DFT results

| compound | symmetry | theory | result |
|---|---|---|---|
| tetragonal TlGeI2Br | I4cm, no. 108 | r2SCAN+rVV10 | avg. Bader charge (Tl) 0.70 e; avg. Bader charge (Ge) 0.83 e; avg. Bader charge (I) -0.47 e; avg. Bader charge (Br) -0.59 e |
| orthorhombic KCo3Fe(PO4)3 | Pnnm, no. 58 | r2SCAN+U | avg. Bader charge (K) 0.89 e; avg. Bader charge (Co) 1.47 e; avg. Bader charge (Fe) 1.55 e; avg. Bader charge (P) 3.87 e; avg. Bader charge (O) -1.54 e |
| tetragonal Nb5Ge2As | I4/mcm, no. 140 | DFT-r2SCAN | avg. Bader charge (Nb) 0.75 e; avg. Bader charge (Ge) -1.15 e; avg. Bader charge (As) -1.43 e |
| triclinic Na8Ti5O14 | P-1, no. 2 | DFT-r2SCAN | avg. Bader charge (Na) 0.87 e; avg. Bader charge (Ti) 2.27 e; avg. Bader charge (O) -1.31 e |
| orthorhombic MnRh3Zn2 | Cmmm, no. 65 | DFT-r2SCAN | avg. Bader charge (Mn) 0.86 e; avg. Bader charge (Rh) -0.58 e; avg. Bader charge (Zn) 0.43 e |
| orthorhombic BaNiPuS3 | Cmcm, no. 63 | DFT-r2SCAN | avg. Bader charge (Ba) 1.47 e; avg. Bader charge (Ni) 0.33 e; avg. Bader charge (Pu) 1.78 e; avg. Bader charge (S) -1.19 e |
| orthorhombic ScHf2Ni4Si4 | Immm, no. 71 | DFT-r2SCAN | avg. Bader charge (Sc) 1.53 e; avg. Bader charge (Hf) 1.67 e; avg. Bader charge (Ni) -0.62 e; avg. Bader charge (Si) -0.60 e |
| monoclinic FrLi3S2 | C2/m, no. 12 | DFT-r2SCAN | avg. Bader charge (Fr) 0.79 e; avg. Bader charge (Li) 0.87 e; avg. Bader charge (S) -1.71 e |
| C14H12Cl6Si2 | P-1 | r2SCAN+rVV10 | avg. Bader charge (Si) 2.93 e; avg. Bader charge (C) -0.13 e; avg. Bader charge (H) 0.05 e; avg. Bader charge (Cl) -0.77 e |
| trigonal LaScPd2Zn2 | P-3m1, no. 164 | DFT-r2SCAN | avg. Bader charge (La) 1.50 e; avg. Bader charge (Sc) 1.56 e; avg. Bader charge (Pd) -1.29 e; avg. Bader charge (Zn) -0.24 e |
| Ba2YbCu4O8 | Cmmm | DFT-r2SCAN | avg. Bader charge (Ba) 1.57 e; avg. Bader charge (Yb) 2.13 e; avg. Bader charge (Cu) 1.11 e; avg. Bader charge (O) -1.21 e |
| monoclinic Fr3Fe2Br8 | Cm, no. 8 | r2SCAN+U+rVV10 | avg. Bader charge (Fr) 0.87 e; avg. Bader charge (Fe) 1.31 e; avg. Bader charge (Br) -0.65 e |
| orthorhombic Sr2LaAu | Amm2, no. 38 | DFT-r2SCAN | avg. Bader charge (Sr) 0.67 e; avg. Bader charge (La) 0.65 e; avg. Bader charge (Au) -1.99 e |
| cubic MgCoRhSi | F-43m, no. 216 | DFT-r2SCAN | avg. Bader charge (Mg) 1.61 e; avg. Bader charge (Co) -0.39 e; avg. Bader charge (Rh) -1.37 e; avg. Bader charge (Si) 0.15 e |
| cubic Rb6Ba4Cu12Se13 | Im-3, no. 204 | r2SCAN+rVV10 | avg. Bader charge (Rb) 0.78 e; avg. Bader charge (Ba) 1.38 e; avg. Bader charge (Cu) 0.31 e; avg. Bader charge (Se) -1.07 e |
| Na3Mn3GeO8 | C2/m | r2SCAN+U | avg. Bader charge (Na) 0.87 e; avg. Bader charge (Mn) 1.79 e; avg. Bader charge (Ge) 2.45 e; avg. Bader charge (O) -1.31 e |
| monoclinic LiBiB2O5 | C2/c, no. 15 | DFT-r2SCAN | avg. Bader charge (Li) 0.92 e; avg. Bader charge (Bi) 2.00 e; avg. Bader charge (B) 2.41 e; avg. Bader charge (O) -1.55 e |
| orthorhombic CuInTiS3 | Cmcm, no. 63 | DFT-r2SCAN | avg. Bader charge (Cu) 0.49 e; avg. Bader charge (In) 0.81 e; avg. Bader charge (Ti) 1.82 e; avg. Bader charge (S) -1.04 e |
| cubic Pd13S3 | Fd-3m, no. 227 | DFT-r2SCAN | avg. Bader charge (Pd) 0.06 e; avg. Bader charge (S) -0.26 e |
| monoclinic LaV(PO4)2 | C2, no. 5 | r2SCAN+U | avg. Bader charge (La) 2.33 e; avg. Bader charge (V) 2.06 e; avg. Bader charge (P) 3.88 e; avg. Bader charge (O) -1.52 e |
| Cs3Sn2Br4Cl3 | Immm | r2SCAN+rVV10 | avg. Bader charge (Cs) 0.87 e; avg. Bader charge (Sn) 1.25 e; avg. Bader charge (Br) -0.72 e; avg. Bader charge (Cl) -0.75 e |
| monoclinic La2IrCu | P21/m, no. 11 | DFT-r2SCAN | avg. Bader charge (La) 1.31 e; avg. Bader charge (Ir) -1.82 e; avg. Bader charge (Cu) -0.80 e |
| orthorhombic Yb4Ni13C4 | Cmmm, no. 65 | DFT-r2SCAN | avg. Bader charge (Yb) 1.49 e; avg. Bader charge (Ni) -0.16 e; avg. Bader charge (C) -0.97 e |
| monoclinic AgMnV2O7 | C2, no. 5 | r2SCAN+U | avg. Bader charge (Ag) 0.78 e; avg. Bader charge (Mn) 1.93 e; avg. Bader charge (V) 2.29 e; avg. Bader charge (O) -1.04 e |
| trigonal Nb10Ga6N | P-31m, no. 162 | DFT-r2SCAN | avg. Bader charge (Nb) 0.81 e; avg. Bader charge (Ga) -1.06 e; avg. Bader charge (N) -1.75 e |
| monoclinic Ca3Mg2Ag4 | C2/m, no. 12 | DFT-r2SCAN | avg. Bader charge (Ca) 1.36 e; avg. Bader charge (Mg) 1.20 e; avg. Bader charge (Ag) -1.62 e |
| Au5Ga | P21/m | DFT-r2SCAN | avg. Bader charge (Au) -0.15 e; avg. Bader charge (Ga) 0.77 e |
| La3Co2Ni7 | R-3m | DFT-r2SCAN | avg. Bader charge (La) 1.22 e; avg. Bader charge (Co) -0.12 e; avg. Bader charge (Ni) -0.49 e |
| CoPt12Cu3 | P4/mmm | DFT-r2SCAN | avg. Bader charge (Co) 0.81 e; avg. Bader charge (Pt) -0.19 e; avg. Bader charge (Cu) 0.51 e |
| rhombohedral RbPuSeS | R3m, no. 160 | r2SCAN+rVV10 | avg. Bader charge (Rb) 0.79 e; avg. Bader charge (Pu) 1.78 e; avg. Bader charge (Se) -1.26 e; avg. Bader charge (S) -1.32 e |
| cubic VMnCo2 | Fm-3m, no. 225 | DFT-r2SCAN | avg. Bader charge (V) 1.03 e; avg. Bader charge (Mn) 0.37 e; avg. Bader charge (Co) -0.70 e |
| Y3RuSi3 | Pnma | DFT-r2SCAN | avg. Bader charge (Y) 1.57 e; avg. Bader charge (Ru) -1.23 e; avg. Bader charge (Si) -1.16 e |